Simulation summary

Formula & System & Method & Remark & Result \\
\hline
amorphous In-Ga-Zn-O (In:Ga:Zn = 3:2:1) & Zn atom (neighbours O at 1.98, 1.98, 1.99, 2.05 and 2.29 Å; nearest metal Ga at 2.93 Å), quenched sample no. 5, free of defects & HSE06 ΔSCF on r2SCAN geometries & not checked against measurements; a learned potential made the glass & Zn 2p chemical shift in binding energy, referenced to the average of all Zn sites in the defect-free film -0.20 eV \\
gallium zinc oxide (amorphous, 1 Ga per 5 Zn) & Zn atom (with a share of the trapped electrons; neighbours O at 2.01 and 2.04 Å; H at 1.77 Å; nearest metal Ga at 2.41 Å; 1.25 Å from the defect) at an O vacancy with one H 2.3 Å away (charge -1; as H on metal; the missing O was bonded to 1 Ga and 3 Zn; the metals nearest to the vacant site are Zn at 1.3 Å, Ga at 1.5 Å, Zn at 2.0 Å, Zn at 2.4 Å and Zn at 3.5 Å) & r2SCAN ΔSCF & not checked against measurements; a learned potential made the glass; metals trap two of the electrons, and in HSE06 such forms are almost never as stable as charge +1; without the cell's charged background, about 0.2 eV higher per unit of positive charge & Zn 2p chemical shift in binding energy, referenced to the average of all Zn sites in the defect-free film 0.24 eV \\
indium zinc oxide (amorphous, 1 In per 3 Zn) & Zn atom (with a share of the trapped electrons; neighbours O at 2.01, 2.02 and 2.04 Å; nearest metal Zn at 2.45 Å; 3.51 Å from the defect) at interstitial H (charge -1; as a hydroxyl; nearest metals Zn at 2.5 Å, Zn at 2.6 Å, Zn at 2.7 Å, Zn at 2.7 Å and Zn at 2.8 Å) & r2SCAN ΔSCF & not checked against measurements; a learned potential made the glass; it may ionize in a larger cell; metals trap two of the electrons, and in HSE06 such forms are almost never as stable as charge +1; includes a lasting rearrangement of the glass; without the cell's charged background, about 0.2 eV higher per unit of positive charge & Zn 2p chemical shift in binding energy, referenced to the average of all Zn sites in the defect-free film 0.19 eV \\
amorphous In-Ga-Zn-O (In:Ga:Zn = 5:1:3) & Zn atom (neighbours O at 1.92, 1.95 and 1.98 Å; H at 1.77 Å; nearest metal In at 2.98 Å; 1.76 Å from the defect) at an O vacancy holding one H (charge -1; as H on metal; the missing O was bonded to 4 In; nearest metals In at 1.7 Å, In at 1.8 Å, In at 2.2 Å, In at 2.4 Å and Zn at 3.2 Å) & LAK ΔSCF on r2SCAN geometries & not checked against measurements; a learned potential made the glass; it may ionize in a larger cell; metals trap two of the electrons, and in HSE06 such forms are almost never as stable as charge +1; without the cell's charged background, about 0.2 eV higher per unit of positive charge & Zn 2p chemical shift in binding energy, referenced to the average of all Zn sites in the defect-free film -0.22 eV \\
indium zinc oxide (amorphous, 1 In per 2 Zn) & Zn atom (neighbours O at 1.95, 1.98 and 2.04 Å; H at 1.67 Å; nearest metal Zn at 2.71 Å; 1.67 Å from the defect) at an O vacancy holding one H (charge -1; as H on metal; the missing O was bonded to 4 Zn; nearest metals Zn at 1.6 Å, Zn at 1.6 Å, Zn at 1.8 Å, Zn at 2.1 Å and Zn at 3.3 Å) & r2SCAN ΔSCF & not checked against measurements; a learned potential made the glass; it may ionize in a larger cell; metals trap two of the electrons, and in HSE06 such forms are almost never as stable as charge +1; without the cell's charged background, about 0.2 eV higher per unit of positive charge & Zn 2p chemical shift in binding energy, referenced to the average of all Zn sites in the defect-free film 0.05 eV \\
amorphous In-Ga-Zn-O (In:Ga:Zn = 1:2:1) & nearest metal to an H on metal at an O vacancy holding one H (charge -1; with two electrons trapped on metals) & HSE06 ΔSCF on r2SCAN geometries & not checked against measurements; a learned potential made the glass; without the cell's charged background, about 0.2 eV higher per unit of positive charge; some sites may ionize in a larger cell; some sites include a lasting rearrangement of the glass; most sites are probably less stable than at charge +1 & mean Zn 2p core-level binding-energy shift over 9 Zn sites (relative to the Zn mean in the defect-free film) 0.10 eV; minimum Zn 2p core-level binding-energy shift over 9 Zn sites (relative to the Zn mean in the defect-free film) -0.48 eV; Zn 2p binding energy minus its mean over Zn atoms in the defect-free film, highest of 9 sites where the atom in question is Zn 0.37 eV; ΔBE(Zn 2p) vs. the defect-free film's Zn mean, avg. of the 5 sites bonded to 3 O + 1 H 0.17 eV; ΔBE(Zn 2p) vs. the defect-free film's Zn mean, avg. of the 4 sites bonded to 4 O + 1 H 0.01 eV \\